* Co3 Fe2 Pt4 [C2/m]: r²SCAN density of states within about 0.4 eV of the Fermi level 0.562 states/eV per atom, spin polarisation near the Fermi level -52.70 %, shear modulus (Hill average) 84.18 GPa, Young's modulus (Hill average) 223.3 GPa, largest spin moment on one atom 3.327 μB, Poisson's ratio (Hill average) 0.326